DFT results

bare Co(0001) surface, surface Co atom (bonded to H and 9 Co; level with the adsorbate-free surface's top heavy atom; one of 2 alike) beside reacted SiH4 (split into SiH3 (on Co) and H (on Co)), coverage 1.19 × 10¹⁴ cm⁻² / r²SCAN+rVV10 (remark: other products may be lower) / Co-H bond distance: 1.77 Å / minimum Co–Co bond length: 2.41 Å / Co-Co bond length (max): 2.47 Å